Calculated properties

formula; space group; case; theory; remark; result
hafnon (HfSiO4); -; V_O–V_O center, in its lowest form at each charge; DFT-HSE06; "an unsure charge correction; its two charges lie on unlike sites or axes; not checked against measurements"; "pressure coefficient of ε(+4/+2) − E_V -16 meV/GPa; pressure coefficient of the (+4/+2) transition level relative to the conduction band, as depth below the CBM 41 meV/GPa"
OH-terminated amorphous SiO2 (4.1 OH nm⁻²); -; "O atom (in a molecule with no bond to the surface; bonded to H and C; donating an H bond to O) of intact adsorbed hexafluoroacetylacetone (enol), coverage 0.69 per nm²"; r²SCAN ΔSCF on r²SCAN+rVV10 geometries; "not checked against measurements; one small patch, and a learned potential made the glass; the surface is metastable, as it has a lower form"; "core-level O 1s binding-energy shift (relative to O bonded to H and C in gaseous Hhfac) -0.45 eV; initial-state part of the O 1s shift (relative to O bonded to H and C in gaseous Hhfac) 0.22 eV; final-state (screening) part of the O 1s shift (relative to O bonded to H and C in gaseous Hhfac) -0.67 eV"
3C-SiC; F-43m, cubic; Ag_C, charge +3, no free-carrier scattering, 1e20 defects/cm³; PBEsol (partly with r²SCAN force constants) + T-matrix and Boltzmann transport; "the same calculation in r2SCAN missed its lab check on dopants that give free carriers; the defect's scattering is probably a little low; from a small supercell, whose images affect the defect strongly"; "average phonon-defect relaxation rate 1/τ at 2 THz, force-constant change only 0.56 ns⁻¹; average phonon-defect relaxation rate 1/τ at 3 THz, force-constant change only 12 ns⁻¹; average phonon-defect relaxation rate 1/τ at 4 THz, force-constant change only 230 ns⁻¹; average phonon-defect relaxation rate 1/τ at 6 THz, force-constant change only 36 ns⁻¹; average phonon-defect relaxation rate 1/τ at 8 THz, force-constant change only 120 ns⁻¹; average phonon-defect relaxation rate 1/τ at 12 THz, force-constant change only 120 ns⁻¹"
silicon vacancy on the (001)-oriented surface of C49-structured HfSi2 terminated by both Hf and Si atoms; -; ideal cut; DFT-r2SCAN; "not checked against measurements; this ideal face wouldn't be stable in equilibrium"; ΔE_f^eff vs. stoichiometric bulk at 300 °C 0.98 eV
[Pd(OH)4]²⁻ in aqueous solution; -; square planar, singlet; ωB97M-V/SMD//B3LYP-D4 with 12 explicit outer waters; -; mean total outer-water charge ⟨Q_IAO⟩ -0.80 e
substitutional nitrogen impurity (N_O) in low-density (5.53 g cm⁻³) amorphous InGaZnO4; -; at an O site originally bonded to Ga at 1.81 Å, Ga at 1.90 Å, In at 2.14 Å; HSE06 (relaxed in HSE06); "a learned potential made the glass; not checked against measurements, and a related check on crystals missed; the RPA puts such levels lower in energy; one site in one model"; (+1/-1) transition level below the conduction band 0.98 eV
clean Ru(0001) surface; -; "reaction toluidine → C7H8N* + H* (by N-H scission; toluidine = p-toluidine), 1.01 nm² cell, gas at 10 Pa"; transition-state theory on rev-vdW-DF2//r²SCAN+rVV10; "this method missed its lab check on sticking probabilities; assumes that the H is carried off; with estimated vibrations"; "log10(net TOF / s⁻¹) at 150 °C, without competing reactions 4.2; log10(net TOF / s⁻¹) at 250 °C, without competing reactions 4.3; log10(net TOF / s⁻¹) at 350 °C, without competing reactions 4.3; log10(net TOF / s⁻¹) at 450 °C, without competing reactions 4.3"
clean TiN(100); -; "reaction [C2H6N]* + Mo(C6H6)2 → [C2H6N]Mo(C6H6)* + C6H6 at a full inhibitor layer of bis(dimethylamino)dimethylsilane (bound by SiMe2(NMe2)2 → SiC4H12N* + C2H6N*; 1.1 per nm²), 1.78 nm² cell"; rev-vdW-DF2//r²SCAN+rVV10; "not checked against measurements; a structure isn't fully relaxed; other bonds change too"; reaction energy to the fully separated products, referenced to the separated reactants -0.33 eV
amorphous InGaZnO_x (In/Ga/Zn molar ratio 1/3/2); -; "In atom (neighbours O at 2.10, 2.14, 2.14, 2.23, 2.24 and 2.45 Å; nearest metal Ga at 3.09 Å; 2.8 Å from the defect) at interstitial H (charge 0; as H on metal; nearest metals Zn at 1.7 Å, Zn at 1.9 Å, Zn at 2.7 Å, In at 2.8 Å and Zn at 2.8 Å)"; DFT-r2SCAN; "a learned potential made the glass; this method's Ga and In couplings were 30 to 70% too small in two measured radicals; the isotropic part lacks core polarization; this form is never the stable one in HSE06"; "¹¹⁵In Fermi contact hyperfine coupling -19.8 MHz; principal ¹¹⁵In hyperfine coupling constant of least magnitude -19.2 MHz; principal ¹¹⁵In hyperfine coupling constant of intermediate magnitude -19.9 MHz; principal ¹¹⁵In hyperfine coupling constant of greatest magnitude -20.3 MHz"
TiSi2; Fddd, orthorhombic; Ti_i, with a the shortest axis and c the longest; r²SCAN + defect scattering theory; "not checked against measurements; a host atom left its site as it relaxed"; "isotropic average of the dilute-limit defect resistivity per at.% 24.1 μΩ cm per at.%; residual resistivity increase per at.% of defects along [100], dilute limit 20.9 μΩ cm per at.%; Δρ_0,b/c in the dilute limit 24.0 μΩ cm per at.%; out-of-plane (c-axis) residual resistivity per at.%, dilute limit 27.4 μΩ cm per at.%"
the aqueous cleavage of the Si-O bond of Si(C2H5)(OH)2-OSiH3 (a cluster model of a low-k film or a silane's monolayer) by F⁻; -; 3 further explicit waters, etchant at 1 mol/L, associative path; PBE0-D3(BJ)/SMD//B3LYP-D4; "this method missed its lab check; the change with temperature is unreliable"; per-bond log10 TST rate (rate in s⁻¹) for 1 M etchant at T = 80 °C 0.3
4H-SiC (P63mc) at a substitutional N doping level of 7.6×10²⁰/cm³ (1.56% of Si lattice sites); -; periodic array of neutral dopants, site beside 4 C (quasi-cubic), at the undoped r2SCAN lattice, site symmetry m, no spin-orbit coupling; HSE06 on r²SCAN geometries; "not checked against measurements; another form is close in energy, and other methods may prefer it; the valence band edge is ill-defined"; "computed average majority-spin in-gap impurity band energy relative to the VBM 0.88 eV; computed in-gap impurity band minimum above the VBM (majority spin) 0.76 eV; computed in-gap impurity band (IB) upper edge for majority spin (VBM = 0) 0.98 eV; proportion of majority-spin in-gap impurity band states occupied by electrons 100 %; N-projected weight of the in-gap impurity band (majority spin) 34 %; contribution of the atoms neighboring N to the majority-spin in-gap impurity band 32 %"